Computed values

Formula & Symmetry & Case & Theory & Remark & Result \\
\hline
monoclinic bismuth trisulfide & P21/m & - & PBEsol & without LO-TO splitting & highest phonon wavenumber at q = 0 (without LO–TO splitting) 261 1/cm \\
monoclinic Cr3Mo2WB6 & C2 & - & HSE06 & - & theoretical band gap E_g 0.00 eV \\
CsLuInF7 & Amm2 & - & SOGGA & doubtful & hole effective mass m_h* harmonically averaged over directions 6.015 m_e \\
trigonal NiCuBi2 & P-3m1 & - & PBEsol & - & lowest q = 0 optical phonon frequency ν_opt (minus sign if imaginary) 82.07 1/cm \\
tetragonal HfAlSe & P4/nmm & - & SCAN & - & formation energy per atom -0.81 eV per atom \\
MgPtPdAl & F-43m & - & PBEsol & without LO-TO splitting & highest phonon wavenumber at q = 0 (without LO–TO splitting) 317 1/cm \\
tetragonal CsKPdBr4 & I-4m2 & - & AM05 & - & formation energy per atom -1.22 eV per atom \\
cubic CrIr3 & Pm-3m & +0.75% biaxial strain parallel to (110) & r2SCAN & - & lowest q = 0 optical phonon frequency ν_opt (minus sign if imaginary) 122.8 1/cm \\
orthorhombic Cd2Zn3S2Se3 & Imm2 & +1.5% biaxial strain parallel to (001) & RS-DDH & - & theoretical direct band gap 2.116 eV \\
MgMn2O3 & C2/m & - & optB88-vdW & - & maximum site-projected spin moment 4.274 μB \\
tetragonal TiNiPt5 & P4/mmm & - & AM05 & doubtful: it includes the strain energy of another functional's geometry & formation energy per atom -0.28 eV per atom \\
orthorhombic SrO3 & Aea2 & - & r2SCAN & - & volume 14.3 Å^3/atom \\
MgPt5P & P4/mmm & - & r2SCAN & - & theoretical density 16.09 g/cm3; average distance from each atom to its closest neighbor 2.527 Å; a-axis lattice constant 3.908 Å; c-axis length 6.964 Å; mean bond length between the Mg site and its 12 nearest neighbours 2.801 Å \\
monoclinic Al2Se2ClBr & Cm & - & HSE06+D3 & - & mean bond length between the Se site and its 3 nearest neighbours 2.432 Å \\
tetragonal ordered CdSe0.5Te0.5 & P-4m2 & under uniaxial strain of -2.25% in the [001] direction, other dimensions fixed & PBE0 & - & theoretical band gap E_g 1.83 eV \\
Sc3ZrSb2 & P-4m2 & - & LDA & - & theoretical band gap E_g 0.00 eV \\
Ba2PdO4 & Cmmm & - & HSE06 & - & theoretical density 5.524 g/cm3; average distance from each atom to its closest neighbor 2.221 Å; a-axis lattice constant 7.969 Å; unit-cell edge length b 9.985 Å; c-axis length 3.363 Å; mean bond length between the Ba site and its 6 nearest neighbours 2.632 Å \\
orthorhombic MgCaZn3Te5 & Imm2 & - & r2SCAN & - & m_e* 0.17 m_e \\
monoclinic ordered Ba0.5Sr0.5F & C2/m & - & HSE06 & - & volume 28.6 Å^3/atom \\
orthorhombic In2Ga2As3Sb & Cmm2 & - & r²SCAN+rVV10 & doubtful: it includes the strain energy of another functional's geometry & formation energy per atom -0.30 eV per atom \\
Mo4SSe5Te2 & Pm & - & rVV10 & - & formation energy per atom -0.51 eV per atom \\
tetragonal Zr2ReRh & P4/mmm & - & HSE06 & - & formation energy per atom -0.76 eV per atom \\
Al3PSb2 & Pmm2 & on the lattice of Ga3PSb2 & r2SCAN & - & theoretical band gap E_g 0.75 eV \\
orthorhombic Y2RhGe & Amm2 & - & r²SCAN-L & doubtful: it includes the strain energy of another functional's geometry & formation energy per atom -0.89 eV per atom \\
W8Pd & I4/mmm & - & r2SCAN & - & formation energy per atom 0.18 eV per atom \\
tetragonal ScCoFeGe2 & I-4m2 & -2.25% biaxial strain parallel to (001) & LDA & - & lowest q = 0 optical phonon frequency ν_opt (minus sign if imaginary) 143.4 1/cm \\
orthorhombic BaCaMgTe3 & Cmcm & +3% biaxial strain parallel to (100) & PBEsol & - & volume 34.5 Å^3/atom \\
Ni2Al & Cmc21 & - & optB86b-vdW & - & density of states within about 0.2 eV of the Fermi energy 0.734 states/eV per atom \\
trigonal Cd2ZnS2Te & P3m1 & - & PET-OMAD-S (machine-learned potential) & - & lowest q = 0 optical phonon frequency ν_opt (minus sign if imaginary) 31.65 1/cm \\
GaAlB2P4 & Pm & -0.8% biaxial strain in the (100) plane & r2SCAN & - & lowest q = 0 optical phonon frequency ν_opt (minus sign if imaginary) 94.66 1/cm \\
orthorhombic KO2Cl & Cmcm & - & HSE06 & - & theoretical direct band gap 4.775 eV \\
rhombohedral MgSn4Se5 & R-3m & - & SCAN+rVV10 & - & volume 25.8 Å^3/atom \\